Computed values

According to DD-PBE0 on HSE06 geometries, the V_{Ga}-O_{N} associate in wurtzite GaN [P6₃mc, hexagonal] (charge +1, spin 3/2, about Cs symmetry, nucleus: Ga with 4 N at 1.93 to 1.95 Å, 1.94 Å from the atom with the most spin, mean of 2 alike) (remark: a state with opposed spins is lower; the ground state is unsure) has a C_Q(⁶⁹Ga) of 12.2 MHz and a site spin magnetisation (Voronoi-cell integration) of -0.004 electrons.